Calculated properties

## amorphous Al2O3 surface bearing 7.2 OH groups per nm², reaction [C6H6N]* + Mo(MeCp)(CO)2(NO) → [C6H6N]Mo(MeCp)(CO)(NO)* + CO (Mo(MeCp)(CO)2(NO) = dicarbonyl(methylcyclopentadienyl)(nitrosyl)molybdenum) at a full inhibitor layer of aniline (bound by aniline + OH* → C6H6N* + H2O; 4.5 per nm²), less one molecule per cell,, in-plane cell area 1.11 nm², pressure of the gas 10 Pa
transition-state theory on ωB97M-V//r2SCAN+rVV10 results
remark: not checked against measurements; an unconfirmed saddle; one patch of a glass that a learned potential made; the slab has a lower form; with estimated vibrations
Arrhenius activation energy of the reaction from the adsorbed state (250 °C): 1.79 eV
log10 of the rate constant of the reaction from the adsorbed state in s⁻¹ (250 °C): -5.9
log10 of the reverse rate constant in s⁻¹ (250 °C): 0.8
log10 of the reaction probability per collision (250 °C): -18.0

## amorphous SiO2 surface bearing 4.1 OH groups per nm², reaction Ru(tmm)(CO)3 → Ru(tmm)(CO)2* + CO (Ru(tmm)(CO)3 = tricarbonyl(trimethylenemethane)ruthenium) at a full inhibitor layer of 1,3-dimethylimidazol-2-ylidene (bound by IMe + H* → C5H9N2*; 0.7 per nm²), in-plane cell area 1.45 nm², pressure of the gas 10 Pa
transition-state theory on r2SCAN+rVV10 results
remark: not checked against measurements; from a constrained structure, not a true saddle; one patch of a glass that a learned potential made; the slab has a lower form; with estimated vibrations
Arrhenius activation energy of the reaction from the adsorbed state (250 °C): 1.61 eV
log10 of the prefactor of the reaction from the adsorbed state in s⁻¹ (250 °C): 11.9
log10 of the rate constant of the reaction from the adsorbed state in s⁻¹ (250 °C): -3.6
log10 of the reverse rate constant in s⁻¹ (250 °C): 6.6
log10 of the reaction probability per collision (250 °C): -15.4